Simulation summary

* monoclinic Mg4CuIn (No. 15), Li(Mg) center (13-fold site), 1 in 16: HISS average DOS within approximately ±0.4 eV of the Fermi level 0.290 states/eV per atom
* trigonal CsFeMo2O8 (No. 147): DFT (PBEsol) (remark: not the ground state) computed largest gap near E_F 0.874 eV, computed E_LUMO − E_HOMO 0.874 eV
* NiAs-type titanium(II) selenide: hybrid DFT (HSE06) average DOS within approximately ±0.4 eV of the Fermi level 0.406 states/eV per atom
* HfZrNi4Cu6 (Immm): MACE-MPA-0 (machine-learned potential) VRH shear modulus G 66.02 GPa, isotropic Young's modulus in the Voigt–Reuss–Hill (VRH) scheme 173.6 GPa, maximum zone-centre vibrational frequency of the computational cell 342.2 cm-1, ΔH_mix relative to ZrNi2Cu3 (P6/mmm) and HfNi2Cu3 (P6/mmm) 0.107 meV atom⁻¹, Voigt-Reuss-Hill Poisson ratio ν_VRH 0.315, longitudinal wave speed c_L in a polycrystal 5.166 km s⁻¹
* tetragonal Nb3Ru4Cu(100) (No. 139), 4.4 Å film: r2SCAN+rVV10+SOC computed E_gap 0.00 eV
* hexagonal HfAuAl (No. 187), Au(Hf)^{0} center, 36-atom cell: hybrid DFT (HSE06) average DOS within approximately ±0.4 eV of the Fermi level 0.379 states/eV per atom
* orthorhombic La3PdGe3 (No. 44), V(Ge)^{0} center (next to 2 Ge), 35-atom cell: hybrid DFT (HSE06) average DOS within approximately ±0.4 eV of the Fermi level 0.584 states/eV per atom
* ZnTa2O6 (Imm2), N substituting for O (site 2 of 3), 1 in 24: DSH computed E_LUMO − E_HOMO 2.679 eV, total spin magnetic moment of the cell 1 Bohr magnetons, largest on-site spin moment 0.697 Bohr magnetons
* hexagonal CaHfCu4Al2 (No. 187), W(Hf) center, 1 in 4: DFT (r2SCAN) average DOS within approximately ±0.4 eV of the Fermi level 0.378 states/eV per atom
* La2MnPt3As4 (P-4m2): hybrid DFT (HSE06) (remark: not the ground state) average DOS within approximately ±0.4 eV of the Fermi level 0.232 states/eV per atom, degree of spin polarisation around E_F 4.10 %, largest on-site spin moment 4.192 Bohr magnetons
* triclinic Cd4Zn2S5Te (No. 1), Sb(S) center (site 5 of 5), 1 in 10: hybrid DFT (HSE06) (remark: doubtful) computed largest gap near E_F 0.485 eV, total spin magnetic moment of the cell 1 Bohr magnetons, largest on-site spin moment 0.338 Bohr magnetons
* VSnO2 (R-3m), (11-20) surface, 6.1 Å film: hybrid DFT (HSE06) average DOS within approximately ±0.2 eV of the Fermi level 0.129 states/eV per atom, largest on-site spin moment 2.146 Bohr magnetons
* Zr2Ni2Sn (P42/mnm), (100) surface, 10.5 Å film: vdW-DF average DOS within approximately ±0.2 eV of the Fermi level 0.761 states/eV per atom
* K4SnPbSe2Te2 (Pm): evGW0@PBEsol computed E_gap 1.94 eV
* rhombohedral Hf4MoC3N2 (No. 166), V(Hf)^{0} center (site 1 of 2), 30-atom cell, from the pure elements: DFT (LDA) (remark: doubtful: it includes the strain energy of another functional's geometry) E_form 6.37 eV
* tetragonal Ba2AgO4(100) (No. 139), 10.3 Å film: hybrid DFT (HSE06) average DOS within approximately ±0.2 eV of the Fermi level 0.099 states/eV per atom
* tetragonal Nb3Cr5N4 (No. 99): PBEsol+DMFT max. long-lived d moment (PM state) 2.459 Bohr magnetons, maximum equal-time d-shell moment 2.920 Bohr magnetons
* Th3P4-type Th3As4, Ge(As) center, 1 in 16: DFT (PBEsol) reflectance at 589 nm 50.42 %, real refractive index (589 nm) 4.598, extinction coefficient k at 589 nm 2.399, real refractive index (193 nm) 1.541, extinction coefficient k at 193 nm 2.695
* monoclinic InGa4AsSb4(010) (No. 8), 4.3 Å film: hybrid DFT (HSE06) ⟨d_NN⟩ 2.557 Å, z_max − z_min of the slab's atomic positions 3.088 Å, minimum atomic pair distance r_min 2.407 Å
* monoclinic Ba2CoB2O6(010) (No. 12), 7.9 Å film: DFT (PBEsol) (remark: not the ground state) electron affinity 3.61 eV
* tetragonal In2GaAlAs4 (No. 121), Ga(Al)^{0} center, 40-atom cell, from the pure elements: DFT (LDA) (remark: doubtful: it includes the strain energy of another functional's geometry) E_form 0.37 eV
* Cu3AgBi2O6 (P21/c): DFT (PBEsol) atomic volume 13.6 A^3/atom
* monoclinic calcium metavanadate(001) (No. 15), 11.1 Å film: WC electron affinity 4.05 eV
* hexagonal LaPt4Ga6 (No. 187): DFT (r2SCAN) atomic volume 17.3 A^3/atom